Compound	Symmetry	System	Method	Remark	Result
Mn2HfTeO8	Cmmm	-	PBEsol+DMFT	-	largest local d moment surviving at long times in the paramagnet 3.056 μ_B; maximum short-time (τ = 0) d-shell moment 3.240 μ_B
orthorhombic CsAgO$_{2}$	Pmmm, No. 47	-	HSE06	doubtful	hole eff. mass (directional harmonic avg.) 1.925 m_e
Hf3Rh2CoAl3	P-62m	-	LDA	doubtful: it includes the strain energy of another functional's geometry	enthalpy of formation -0.77 eV per atom
orthorhombic VPd$_{2}$	Immm, No. 71	+2% biaxial strain parallel to (010), zero out-of-plane strain	r²SCAN+SOC	-	density of electronic states g(E) within roughly 0.2 eV on either side of the Fermi level 0.863 states/eV per atom; Fermi velocity averaged over the Fermi surface 3.837 10⁵ m/s
orthorhombic CCl$_{2}$F$_{3}$I	Cmce, No. 64	-	r²SCAN+rVV10	-	hole eff. mass (directional harmonic avg.) 1.291 m_e
tetragonal CaCoPtSi$_{2}$	I$\bar{4}$m2, No. 119	-	SevenNet-0 (machine-learned potential)	-	incompressibility 120 GPa
tetragonal Fe$_{2}$InSi	P4/mmm, No. 123	antiferromagnetic order between adjacent (110) planes	PBEsol	-	volume 12.5 Å³ per atom
ScCa2TaO6	Fm-3m	-	PBEsol	-	volume 12.8 Å³ per atom
tetragonal Nb$_{5}$W$_{4}$	I4/mmm, No. 139	-1.5% biaxial strain parallel to (001), zero out-of-plane strain	LAK	-	density of electronic states g(E) within roughly 0.2 eV on either side of the Fermi level 0.757 states/eV per atom
rhombohedral TiNb$_{2}$Ru$_{4}$Al	R$\bar{3}$m, No. 166	R$\bar{3}$m ordering, 100% unlike pairs	HSE06	-	theoretical energy band gap 0.00 eV
ZrSi3CGe3	P3m1	-	r²SCAN	-	volume 19.8 Å³ per atom
tetragonal HgMoIr$_{2}$	P4/mmm, No. 123	-	r²SCAN	-	volume 15.9 Å³ per atom
cubic BaSrCrNbO$_{6}$	F$\bar{4}$3m, No. 216	spin polarization neglected	WC	doubtful: it includes the strain energy of another functional's geometry	ΔE vs. ferromagnetic start 1165 meV per Cr atom
rock-salt mercuric oxide	-	-	HSE06	-	density of electronic states g(E) within roughly 0.2 eV on either side of the Fermi level 0.262 states/eV per atom; Fermi velocity averaged over the Fermi surface 3.287 10⁵ m/s
Co7Ni5	Pmm2	-	N12	-	net spin moment 1.14 μB per atom
trigonal VSnS$_{2}$Se$_{2}$	P$\bar{3}$m1, No. 164	same cell size and shape as NbSnS$_{2}$Se$_{2}$	r²SCAN+rVV10	-	net spin moment 0.17 μB per atom